Calculated properties

ωB97M-V/SMD//B3LYP-D4 gives the second intermediate in the aqueous cleavage of the Hf-O bond of Hf(OH)3-OHf(OH)3 (a cluster model of HfO2) by H3PO4 (1 further explicit water, etchant at 1 mol/L, a path on which the metal first binds the new group; at this point: with the bond whole and a new group other than water on the metal) a Hf-O Wiberg bond order (bond to the leaving group) of 0.38, an intrinsic atomic orbital charge on the central Hf of 1.79 e and an intrinsic atomic orbital charge on the leaving O of -0.81 e.